TaCu5 [P-62m] was studied in r²SCAN, where its ρλ along the c-axis equals 20.28 10⁻¹⁶ Ω m².

Within r²SCAN, AlPt2SiSr [I-4m2] (at the lattice parameters of SrPt2GaAl) is found to have a ρλ along the c-axis of 35.52 10⁻¹⁶ Ω m².

AuSiTa2 [P4/mmm] was studied in GGA-PBEsol, where its ρλ along the c-axis equals 16.97 10⁻¹⁶ Ω m².

Ti4IrPt [P4/mmm] was studied in r²SCAN, where its ρλ along the c-axis equals 19.54 10⁻¹⁶ Ω m².

hexagonal B2Nb was studied in r²SCAN, where its ρλ along the c-axis equals 5.865 10⁻¹⁶ Ω m².

Al4Ta [I4/m] was studied in r²SCAN, where its ρλ along the c-axis equals 20.86 10⁻¹⁶ Ω m².

Within r²SCAN, InIrY2 [P4/mmm] is found to have a ρλ along the c-axis of 24.09 10⁻¹⁶ Ω m².

Within r²SCAN, PSc2 [P4/nmm] (at the lattice parameters of Sc2As) is found to have a ρλ along the c-axis of 88.97 10⁻¹⁶ Ω m².

Within r²SCAN, Ga4Mg [I4/m] is found to have a ρλ along the c-axis of 7.203 10⁻¹⁶ Ω m².

N3TiWZr [P-6] (at the lattice parameters of TiNbWN3) was studied in r²SCAN, where its ρλ along the c-axis equals 16.91 10⁻¹⁶ Ω m².

B4HfMg [P6/mmm] (1/1 SL) was studied in AM05, where its ρλ along the c-axis equals 14.88 10⁻¹⁶ Ω m².

Within r²SCAN, BaIr2P2 [I4/mmm] is found to have a ρλ along the c-axis of 15.83 10⁻¹⁶ Ω m².

As2CoRuSr [I-4m2] was studied in r²SCAN, where its ρλ along the c-axis equals 38.15 10⁻¹⁶ Ω m².

AgCu2Sn2 [P-6m2] was studied in r²SCAN, where its ρλ along the c-axis equals 11.68 10⁻¹⁶ Ω m².

Within r²SCAN, MoPt2 [I4/mmm] (on the lattice of TaPt2) is found to have a ρλ along the c-axis of 32.56 10⁻¹⁶ Ω m².

MgTi2Zr [P4mm] was studied in r²SCAN, where its ρλ along the c-axis equals 25.11 10⁻¹⁶ Ω m².

AlCaPt2Sc [I-4m2] was studied in r²SCAN, where its ρλ along the c-axis equals 16.14 10⁻¹⁶ Ω m².

Within r²SCAN, As2Cu2Y [P-3m1] is found to have a ρλ along the c-axis of 13.21 10⁻¹⁶ Ω m².

Within r²SCAN, Cu2Ti [P4/nmm] is found to have a ρλ along the c-axis of 14.99 10⁻¹⁶ Ω m².

Within GGA-PBEsol, As2BaNi2 [I4/mmm] (at the lattice parameters of BaRu2As2) is found to have a ρλ along the c-axis of 27.77 10⁻¹⁶ Ω m².

Au4LiY [R3m] was studied in r²SCAN, where its ρλ along the c-axis equals 33.90 10⁻¹⁶ Ω m².

BaZnGa [P63/mmc] (on the lattice of SrZnGa) was studied in GGA-PBEsol, where its ρλ along the c-axis equals 10.84 10⁻¹⁶ Ω m².

Be5Zr [P6/mmm] was studied in GGA-PBEsol, where its ρλ along the c-axis equals 19.18 10⁻¹⁶ Ω m².